Calculated properties

## GeS, sheet
HISS results
calculated widest gap near the Fermi level: 3.601 eV
calculated gap between filled and empty levels: 3.601 eV

## KNbO3 (space group Amm2), Cs substituting for K, 25% Cs
HSE results
lattice constant a: 3.945 Å
lattice constant b: 5.845 Å
lattice constant c: 5.897 Å
mean distance from the doped site to its 12 nearest neighbours: 2.922 Å
change in volume per atom: 4.719 %

## PdTa (space group P4/nmm), Cd substituting for Pd, on 1 of 16 sublattice sites
HSE results
remark: doubtful: it includes the strain energy of another functional's geometry
substitution energy: 1.8 eV

## TlFeS2 (space group C2/m), (100) surface, 5.0 Å film
r²SCAN+rVV10 results
calculated band gap: 0.0 eV

## PtWNb6 (space group I4/mmm), (100)-oriented surface, slab thickness = 11.4 Å
LDA results
work function: 4.2 eV

## ordered In0.2Ga0.8As (space group Cm), (010)-oriented surface, slab thickness = 6.1 Å
GGA-PBEsol results
calculated smallest direct gap: 0.560 eV
experimental value: In0.2Ga0.8As (alloy, F-43m): band gap 1.13 eV (film, 300 K, direct; epitaxial single crystal on (100) GaAs, n = 1e17-1e18 cm-3, electroreflectance)

## ordered Hg0.5Zn0.5C2N2S2 (space group P1), P substituting for S, on 1 of 8 sublattice sites
DD-RSH-CAM results
remark: doubtful
calculated widest gap near the Fermi level: 3.262 eV

## AlCrF6 (space group R-3)
LDA results
remark: doubtful: it includes the strain energy of another functional's geometry
formation energy: -3.3 eV per atom

## LaBa2O3 (space group Immm), (010)-oriented surface, slab thickness = 10.6 Å
BEEF-vdW results
density of states within about 0.2 eV of the Fermi level: 0.442 states/eV per atom

## MoYN3 (space group P21/m)
r²SCAN results
calculated band gap: 1.5 eV

## RaPtBr3Cl3 (space group Cm)
mBEEF results
remark: doubtful
mean electron effective mass: 0.61 electron masses

## MnCu2SiS4 (space group I-42m)
WC results
net magnetic moment: 0.6 μB per atom

## LaSrSi4 (space group I-4m2)
HISS+SOC results
calculated band gap: 0.0 eV

## SnIn2Rh2 (space group P4/mbm), (100)-oriented surface, slab thickness = 10.6 Å
GGA-PBEsol results
work function: 4.4 eV

## ScInN2 (space group Pmma), C substituting for N (next to 5 In and 1 Sc), 1 in 16
HSE results
calculated widest gap near the Fermi level: 1.310 eV
calculated gap between filled and empty levels: 0.000 eV

## SnZnPdIr (space group I-4m2)
r²SCAN+D3(BJ) results
density of states within about 0.4 eV of the Fermi level: 0.324 states/eV per atom